With r2SCAN+rVV10, we obtain for tetragonal Zr₃Na₂As₃S₂ (I4/mmm, tetragonal) a formation energy of -1.34 eV atom⁻¹. Calculations on LuHfTaO6 (Pna21) with HSE06 yield a formation energy of -3.42 eV atom⁻¹. Calculations on trigonal SnPbTa₂Zr₂C₃ (P3m1, trigonal) with r2SCAN yield a formation energy of -0.61 eV atom⁻¹. With r2SCAN+U, we obtain for 1T-NiLi₂O₂ a formation energy of -1.71 eV atom⁻¹. With r2SCAN, we obtain for monoclinic Ta₆Hf₂₀KC₂₄Se₄ (P2/m, monoclinic) a formation energy of -1.04 eV atom⁻¹. Calculations on NiNb2O6 (P42/mnm) with r2SCAN+U yield a formation energy of -2.62 eV atom⁻¹. With r2SCAN, we obtain for Sc2Rh3Ga9 (C2/c) a formation energy of -0.70 eV atom⁻¹. Calculations on Zr3Sb4 (I-43d) with r2SCAN+rVV10 yield a formation energy of -0.62 eV atom⁻¹. Calculations on tetragonal Al₂Be₁₅Si₁₅P₃₂ (P4̄, tetragonal) with LAK yield a formation energy of -0.46 eV atom⁻¹. With r2SCAN, we obtain for orthorhombic AlMoTi₂ (Pmma, orthorhombic) a formation energy of -0.35 eV atom⁻¹. Calculations on monoclinic MgAs₂O₅ (P2₁/c, monoclinic) with r2SCAN yield a formation energy of -1.79 eV atom⁻¹. Calculations on tetragonal Zr₃₁BiO₆₄ (I4̄m2, tetragonal) with r2SCAN yield a formation energy of -3.63 eV atom⁻¹. Calculations on rhombohedral Pt₂₃Ti₃Mg₂ (R3̄m, rhombohedral) with r2SCAN yield a formation energy of -0.60 eV atom⁻¹. Calculations on triclinic Mo₄Cu₂O₁₃ (P1̄, triclinic) with r2SCAN yield a formation energy of -1.80 eV atom⁻¹. Calculations on BSe (P63mc) with HSE06+D3 yield a formation energy of -0.24 eV atom⁻¹. With r2SCAN, we obtain for tetragonal Sn₃GaZr₄Po₄ (P4̄2m, tetragonal) a formation energy of -0.61 eV atom⁻¹. Calculations on PbSiC2 (I-42d) with r2SCAN yield a formation energy of 0.61 eV atom⁻¹. With r2SCAN, we obtain for tetragonal Sn₅Os₈Nb₃Sr₂K (P4/mmm, tetragonal) a formation energy of -0.08 eV atom⁻¹. With r2SCAN, we obtain for orthorhombic TaY₅CeN₈ (Immm, orthorhombic) a formation energy of -1.74 eV atom⁻¹. Calculations on hexagonal Ta₃TiN₄ (P6̄m2, hexagonal) with r2SCAN yield a formation energy of -1.38 eV atom⁻¹. With r2SCAN, we obtain for orthorhombic Bi₂Ga₆Rh₈Ba (Immm, orthorhombic) a formation energy of -0.67 eV atom⁻¹. With r2SCAN, we obtain for CsLi2ScO3 (Ama2) a formation energy of -2.44 eV atom⁻¹. With r2SCAN, we obtain for rhombohedral Pt₂SbTe₃ (R3̄, rhombohedral) a formation energy of -0.32 eV atom⁻¹. With r2SCAN, we obtain for rhombohedral Zr₄O₃ (R3̄m, rhombohedral) a formation energy of -2.29 eV atom⁻¹. With r2SCAN, we obtain for monoclinic Ni₂CoGe₄ (C2/m, monoclinic) a formation energy of -0.12 eV atom⁻¹. Calculations on Pd6PbTe (Fm-3m) with r2SCAN yield a formation energy of -0.23 eV atom⁻¹. With r2SCAN, we obtain for cubic Ti₃MgN₄ (Pm3̄m, cubic) a formation energy of -1.76 eV atom⁻¹. With r2SCAN, we obtain for orthorhombic ThY₂Ge₂Te (Pmmn, orthorhombic) a formation energy of -1.02 eV atom⁻¹. Calculations on CsPb26Se26F (R3m) with HSEsol yield a formation energy of -0.66 eV atom⁻¹. With r2SCAN, we obtain for hexagonal AlSb (P6₃mc, hexagonal) a formation energy of -0.27 eV atom⁻¹. Experiment gives AlSb (F-43m) a formation enthalpy of -50.2 kJ/mol, or -0.26 eV/atom. With r2SCAN, we obtain for HfZr3O8 (I-42m) a formation energy of -3.73 eV atom⁻¹. With r2SCAN, we obtain for fluorite-type In₂Au a formation energy of -0.31 eV atom⁻¹. When it is measured, the formation enthalpy is -18 kcal/mol (298.15 K).